dehydrated a-SiO2 surface carrying free OH groups (1.4 per nm²) alongside strained, exposed Si atoms, C atom (bonded to 2 H, C and S) of intact adsorbed BuSH, surface concentration Γ = 0.69 nm⁻² / PBEsol ΔSCF on r2SCAN+rVV10 geometries (remark: its lab check passed, but had no case like this; one small patch, and a learned potential made the glass; the surface is metastable, as it has a lower form) / core-level C 1s binding energy (from the vacuum level of the adsorbate-free surface, calibrated to one measured line) 292.11 eV